Simulation summary

Formula, Case, Method, Remark, "Ni 2p3/2 binding energy (referenced to the Fermi level, calibrated to one measured line) [eV]"
"clean (010) face of orthorhombic NiSi (Pnma, shortest axis b)", "surface Ni atom (bonded to 4 Si, and to Cl of the adsorbate; 0.2 Å above the adsorbate-free surface's top heavy atom) beside reacted AlMe2Cl (split into CH3AlCl (on Ni and Si) and CH3 (on Si)), coverage 0.89 per nm²", r²SCAN ΔSCF on r²SCAN+rVV10 geometries, "its lab check passed, but had no case like this; the thin slab distorts; the surface is metastable, as it has a lower form; its calibration, in a metal, may not carry over; other products may be lower", 852.80